Calculated properties

* gas-phase ligand exchange Rh(hfac)(CO)2 + SiH2Cl2 → RhH(CO)2 + SiHCl2OC(CF3)(CHC(CF3)(O)), hfac: hexafluoroacetylacetonate: PW6B95-D3(BJ)//ωB97X-D3(BJ) (remark: not checked against measurements) ΔH_rxn at 298 K 98.4 kJ/mol
* Mg-doped polar orthorhombic (Pca2_1) ZrO2 with Mg on 3.12% of cation sites, compensating vacancies on 1.56% and uncompensated vacancies on 3.12% of the O sites, mechanically free, single Zr31MgO61 SQS, monodomain, long axis as 1, polarization as 3, sign of P taken from the fluorite reference: LDA (remark: not checked against measurements) d31 1.9 pm/V, d32 -2.5 pm/V, d15 0.9 pm/V, d24 13.7 pm/V
* Al4Sb3As (P-43m), Sc on Al's site, an ordered alloy: r2SCAN+rVV10 d_NN(Sc–As) at q = 0 2.63 angstrom, scandium displacement from the lattice site in the 0 charge state 0.15 angstrom
* heavily doped Si (Fd-3m) with Mn substituting for 0.781% of the host atoms (3.9×10²⁰ cm⁻³), neutral dopants arranged periodically, fixed undoped r2SCAN cell, without spin-orbit interaction: TASK on r2SCAN geometries (remark: not checked against measurements; its carriers are neither clearly free nor bound; the valence band edge is ill-defined) theoretical ε̄_d(maj) − E_V of the in-gap Mn d level, majority spin 0.13 eV, theoretical bottom of the majority-spin Mn d level in the gap, above the valence band edge 0.07 eV, theoretical E_top(Mn d, majority spin, in gap) − E_VBM 0.23 eV, fractional occupation of the majority-spin Mn d level within the gap 73 %, Mn contribution to the Mn d level within the band gap, majority-spin channel 28 %
* Al7BN8 (Cm, No. 8), cobalt at the boron position (CoB), chemically ordered alloy, growth conditions giving the lowest formation energy, Δμ(Co) = 0 eV, Δμ(B) = -1.72 eV with respect to elemental Co and B: r2SCAN with HSE06 band edges (remark: the host itself is unstable; the chemical potentials are unsure; an unsure finite-size correction; not checked against measurements) energy of formation for net charge -4 with the electron chemical potential at the VBM 17.56 eV
* dissociation of adsorbed MoOCl4 into adsorbed MoCl4 and O on CO-precovered Mo(110) (10.7 CO per nm²), periodic surface cell of 1.12 square nanometres: optB88-vdW//rev-vdW-DF2 (remark: the same calculation in rev-vdW-DF2 missed its lab check on clean surfaces' barriers; the layer rearranges into a higher form than its reference, and a lower one may exist; only an estimate, as no saddle converged; it binds differently on the clean surface) transition-state energy relative to that on the clean surface, both referenced to the gas phase 5.63 eV
* polar Pca2₁ phase of HfO2 with 6.25 cat.% Sr and 6.25 cat.% Mo, stress-free, single Hf28Sr2Mo2O64 special quasirandom structure, collective polarization reversal through the Pbcm intermediate with oxygen crossing the cation planes: PBEsol (remark: the same calculation in r2SCAN+rVV10 missed its lab check; real films switch at far lower fields) homogeneous-switching coercive field from the path's steepest slope, forward 17.9 MV/cm, intrinsic switching field from the maximum slope of the energy path, backward 17.0 MV/cm
* hydroxylated bixbyite In2O3(111) with 3.4 bridging OH/nm², reaction O-Sn(tBu)(NMe2)2* + H2O → O-Sn(tBu)(NMe2)(OH)* + HNMe2 (co-reactant's ligand exchange; following O-H* + Sn(tBu)(NMe2)3 → O-Sn(tBu)(NMe2)2* + HNMe2; the grafted Sn is bonded to one O of the surface), 1.78 nm² simulation cell: rev-vdW-DF2//r2SCAN+rVV10 (remark: r2SCAN+rVV10 missed its lab check on barriers; a higher saddle may lie on the way) activation barrier relative to the adsorbed state 0.96 eV, energy of the transition state above the separated reactants 0.22 eV, E_a,rev (from adsorbed products) 0.49 eV
* diamond cubic Si (Fd-3m), Zn on Si's site next to interstitial Cu, net spin 1 μB at charge 0 and 0 μB at charge -1: r2SCAN (remark: such values missed their lab check) relaxation energy in charge state 0, from the equilibrium geometry of charge state -1 0.03 eV, electron–phonon coupling strength (Huang–Rhys factor) in charge state 0, from the geometry of charge state -1 1.9, effective mode energy in charge state 0, one-dimensional 0/-1 configuration coordinate 17 meV, relaxation energy in charge state -1, from the equilibrium geometry of charge state 0 0.05 eV, electron–phonon coupling strength (Huang–Rhys factor) in charge state -1, from the geometry of charge state 0 2.3, effective mode energy in charge state -1, one-dimensional 0/-1 configuration coordinate 21 meV
* diamond (Fd-3m structure) in which indium substitutes for 1.56% of the carbon atoms (2.8×10²¹ impurities per cubic centimeter), neutral dopants arranged periodically, fixed undoped r2SCAN cell, without spin-orbit interaction: LAK on r2SCAN geometries (remark: not checked against measurements; the valence band edge is ill-defined) theoretical mean energy of the second-lowest majority-spin impurity band in the gap above the valence band edge 0.77 eV, theoretical bottom of the second-lowest majority-spin impurity band in the gap above the valence band edge 0.60 eV, theoretical top edge of the second-lowest spin-majority impurity band in the band gap relative to the valence band maximum 1.08 eV, filling of the second-lowest majority-spin impurity band in the gap 100 %, second-lowest majority-spin in-gap impurity-band weight on In 24 %, projected weight on the indium dopant's neighbours of the second-lowest majority-spin impurity band in the band gap 35 %
* MeCpH_ads → MeCp_ads + H_ads on Rh(100), MeCpH: 1-methylcyclopentadiene: rev-vdW-DF2 r(C···H) of the scissile bond in the transition structure 1.30 angstrom, absolute value of the transition-state imaginary frequency, frozen slab 146 cm^-1, net QTAIM charge on the adsorbate in the transition state -0.14 e, ZPVE correction to the forward barrier height -0.10 eV
* SiC (P63mc), interstitial C at the Si core of the basal 90° Shockley partial, 4H polytype, Burgers vector 1/3⟨1-100⟩, line along ⟨11-20⟩, glide plane (0001), core structure: glide set, with the single-period reconstruction, one defect per 12.3 Å of line: r2SCAN (remark: this method missed its lab check in Si; may include the metastable core's own relaxation) defect–dislocation binding energy at E_F = E_V + 0.51 eV, positive for attraction 3.67 eV, defect–dislocation binding energy at E_F = E_V + 2.07 eV, positive for attraction 4.39 eV
* pre-reactive complex for the protonolysis reaction HfCl3F + HF → HfCl2F2 + HCl in the gas phase, spin singlet: r2SCAN-D4//ωB97X-D3(BJ) (remark: not checked against measurements) ΔH(298 K) relative to separated reactants -34.9 kJ/mol
* InGaZnO4 (amorphous, low density, 5.53 g/cm³), Zn atom (bonded to 5 O; 2.41 Å from the defect) at interstitial H (charge +1; as a hydroxyl; nearest metals Zn at 2.4 Å, Ga at 2.7 Å, Zn at 2.8 Å, Ga at 2.8 Å and Zn at 2.9 Å): LAK on r2SCAN geometries (remark: such values missed their lab check; a learned potential made the glass) ⁶⁷Zn quadrupolar coupling constant C_Q -25.6 MHz
* the reaction CHCC* → CHC* + C* on Al-terminated NiAl(100): harmonic transition-state theory on optB88-vdW//rev-vdW-DF2 (remark: the same calculation in rev-vdW-DF2 missed its lab check on barriers; a much lower path may exist) log10 k_f(200 °C) in s⁻¹ -8.8, log10 k_f(300 °C) in s⁻¹ -5.0, log10 k_f(400 °C) in s⁻¹ -2.3, log10 of the reverse rate constant in s⁻¹ at 300 °C, per site at unit coverages -6.5
* β-Si3N4(0001) (NH2: 6.0 nm⁻², NH: 6.0 nm⁻²), band of the Si-N stretch of NH2 bonded to Si (one mode per cell) at the reacting site before the step N-Hf(NH2)(NMe2)2* + NH3 → N-Hf(NH2)2(NMe2)* + HNMe2 (earlier: Hf(NMe2)4 binds at N-H and loses NMe2 as HNMe2, then NH3 replaces the grafted group's NMe2 with NH2, releasing HNMe2), slab model with a cell area of 1.5 nm²: PBEsol (remark: not checked against measurements) infrared band strength per cell for out-of-plane polarisation 14 km/mol
* initially bare GaN(10-10), after replacing 2 N by 3 O at 3.0 places per nm², reaction 2 N(surface) + 3/2 O2(g) → 3 O(surface) + N2(g), in-plane supercell area: 0.99 nm2: HSE06//r2SCAN+rVV10 (remark: not checked against measurements) average ΔE of reaction over the coverage range from zero to the present coverage -8.37 eV
* gas-phase ion-pair formation e⁻ + Co(CO)2(NO)(NMe3) → Co(CO)(NO)(NMe3)⁻ + CO⁺ + e⁻: B2GP-PLYP-D3(BJ)//ωB97X-D3(BJ) (remark: not checked against measurements) thermochemical threshold E_th(0 K) 15.05 eV
* a free-standing (001) film of 6 cation layers cut from polar orthorhombic (Pca21) Hf0.5Zr0.5O2, polar axis c, Hf and Zr in alternate planes, 1×2 cell, with 2 × (OH⁻ added on the positive face and H⁺ added on the negative face), doped with 1 Ba for Hf and 1 O vacancy per 53 Å² cell, dopants in the middle layers: r2SCAN+rVV10 (remark: not checked against measurements; includes a rearrangement of a face; sensitive to the arrangement of H; its sign can depend on which middle layer the dopants took) dopant-induced shift in the vacuum-level step ΔE_vac (P+ surface minus P− surface) -0.41 eV
* clean Ge(100)-p(2×2) surface with asymmetric dimers, C atom (bonded to H, C and 2 Co) of intact adsorbed dicobalt hexacarbonyl tert-butylacetylene, coverage = 0.78/nm2: r2SCAN on r2SCAN+rVV10 geometries (remark: partly dissociated, with a bond stretched by over 18%; less sure, as electrons probably drifted into a level that the hole pulls down) Bader charge of C with the core hole (hole charge included) -1.17 e, Bader electrons gained by the adsorbate upon core-hole creation (overestimates the charge transfer) 0.37
* MgO (Fm-3m, No. 225), platinum at the magnesium position (PtMg), overall spin moment 0 μB when the defect charge is +2, 1 μB when it is +1: HISS (remark: such values missed their lab check) relaxation energy in charge state +2, from the equilibrium geometry of charge state +1 1.86 eV, electron–phonon coupling strength (Huang–Rhys factor) in charge state +2, from the geometry of charge state +1 25, effective mode energy in charge state +2, one-dimensional +2/+1 configuration coordinate 73 meV, relaxation energy in charge state +1, from the equilibrium geometry of charge state +2 1.95 eV, electron–phonon coupling strength (Huang–Rhys factor) in charge state +1, from the geometry of charge state +2 28, effective mode energy in charge state +1, one-dimensional +2/+1 configuration coordinate 66 meV
* the reaction CH2CHCH2* → CH2CHCH* + H* on Al/Cu-terminated θ-CuAl2(101): rev-vdW-DF2 (remark: not checked against measurements; the surface itself rearranges) energy of reaction with all species adsorbed separately 0.24 eV
* one B atom on free-standing monolayer h-BN with a 21.8° tilt boundary of pentagons and heptagons, with B-B bonds, TS for traversing the defect, its two faces distinct once relaxed, one named upper by convention: HSE06-D3(BJ) on r2SCAN+rVV10 geometries (remark: bonds of the sheet break open; the gap may be that of the cell's other boundary; the top is no saddle, but the path's highest minimum; changing places with one of the sheet's atoms may be far easier) theoretical gap between the highest occupied and lowest unoccupied states at Γ for a sheet supercell of 96 atoms 2.41 eV
* gas-phase ligand-exchange reaction AlF3 + SiCl(CH3)3 → AlClF2 + SiF(CH3)3: ωB97M-V//ωB97X-D3(BJ) (remark: not checked against measurements; the saddle lies below the separated products) enthalpy of activation at 298 K (singlet pathway, from separated reactants) -27.5 kJ/mol
* V_O defect in amorphous In-Sn-Zn oxide, In/Sn/Zn = 4/1/1, site mean, E_F set to the CBM, μ = ½E(O2): HISS (remark: a learned potential made the glass; not checked against measurements; some of its traps are shallow in r2SCAN, and may ionise in a larger cell; at some sites another trap is over 1 eV lower) charged-state formation energy (q = 0) 3.70 eV
* Al substituting for Ta at the (10-11) twin boundary in WC-type TaN, substituting for Ta 1.0 Å from the boundary plane, one solute atom per 0.90 nm²: r2SCAN (remark: not checked against measurements) impurity segregation energy with respect to a substitutional lattice site in bulk TaN (negative if bound) -0.68 eV
* Nb2N (P-31m, No. 162), vanadium at the niobium position, element-rich limits at μ_i = μ_i(pure element) or where a vacancy formation energy reaches zero, other compounds neglected: PBEsol on r2SCAN geometries (remark: not checked against measurements) defect formation energy of dissolved V, Nb-rich chemical potentials, bulk V reference 0.31 eV, defect formation energy of dissolved V, N-rich chemical potentials, bulk V reference -1.30 eV
* gaseous Co(CO)2(NO)(NMe3), name: dicarbonyl(nitrosyl)(trimethylamine)cobalt: G0W0@ωB97X-D3(BJ)//ωB97X-D3(BJ) (remark: not checked against measurements; spin-contaminated) BE of occupied level 31 (levels counted from the highest, degeneracies grouped) 34.7 eV
* W (Im-3m, No. 229), ordered alloy with palladium at a site fraction x = 1/16 on the tungsten sublattice, W15Pd (Pm-3m), neutral cell, [100] uniaxial tension with lateral and shear stresses relaxed: r2SCAN spacing of the W-W neighbours stretched most by the load at 12.5% strain in tension 3.659 angstrom, spacing of the W-W neighbours stretched most by the load at 15% strain in tension 3.741 angstrom, spacing of the W-W neighbours stretched most by the load at 17.5% strain in tension 3.797 angstrom
* α-cristobalite SiO2(101) slab bearing 4.9 single silanols (≡Si-OH) per square nanometer of surface, band of the antisymmetric N-C stretch of CH3 bonded to N (mixed with the rock of CH3 bonded to N; 3 modes per cell) at the reacting site after the step O-H* + Mo(NMe2)4 → O-Mo(NMe2)3* + HNMe2, slab model with a cell area of 1.6 nm²: rev-vdW-DF2 (remark: such values missed their lab check in r2SCAN+rVV10; the product may have lower forms) ω_harm (intensity-weighted mean) 1135 cm^-1
* atomic nickel adsorbed on suspended monolayer 2H-WS2 subjected to 2% equibiaxial tension: HSE06 (remark: not checked against measurements) binding energy of the free neutral atom to the sheet (positive if bound) 1.73 eV
* bulk crystalline MgF2 (P42/mnm), etch reaction MgF2(s) + C2H6(g) → MgF(C2H5)(g) + HF(g): HSE06-D3(BJ)//r2SCAN+rVV10 (remark: only r2SCAN+rVV10 has a lab check's verdict) overall reaction energy, normalised to the number of atoms removed 6.31 eV